Calculated properties

We ran transition-state theory on HSE06-D3(BJ)//r2SCAN+rVV10 on (cyclopentadienyl)tris(dimethylamido)hafnium adsorbed on a full inhibitor layer of benzotriazole (bound by benzotriazole + OH* → C6H4N3* + H2O; 2.1 per nm²), less one molecule per cell, on amorphous SiO2 with 4.1 OH per nm² (1.45 nm² cell, gas at 10 Pa) (remark: not checked against measurements; one patch of a glass that a learned potential made; the reference layer relaxed to a lower form; the slab has a lower form; with estimated vibrations) and found that its base-10 logarithm of the equilibrium fractional coverage of the intact adsorbate at 250 °C, without reactions is -6.4.
When an N atom (bonded to 2 C and Hf, and to Ti of the surface; one of 2 alike) of intact adsorbed HfCp(NMe2)3 on bare (001) surface of C54-TiSi<sub>2</sub> (surface coverage 0.64 nm⁻²) is calculated with r2SCAN on r2SCAN+rVV10 geometries (remark: the thin slab distorts; the surface is metastable, as it has a lower form; partly dissociated, with a bond stretched by over 18%), the Bader atomic charge q(N) in the electronic ground state is -1.30 e, the QTAIM charge of N in the presence of the core hole, including the hole's charge is -1.21 e and the adsorbate Bader electron gain in the core-hole state (overstates charge transfer) is 0.56.
When F at the S position (FS) in hawleyite (CdS) (under the most favourable growth conditions for the dopant, Δμ_F = -3.75 eV and Δμ_S = -1.61 eV relative to the elemental phases) is calculated with r2SCAN with HSE06 band edges + a hydrogenic model with r2SCAN's band mass (remark: not converged with the cell's size; not checked against measurements), the formation energy at the VBM for charge state 0 is 1.38 eV.
When an O atom (bonded to 3 In and 1 Zn at 1.94 to 2.27 Å) in low-density amorphous InGaZnO<sub>4</sub> (5.53 g/cm³) (melt-quench model no. 8, without defects) is calculated with r2SCAN with semicore states (remark: such values missed their lab check; a learned potential made the glass), the C_Q(¹⁷O) is 3.13 MHz.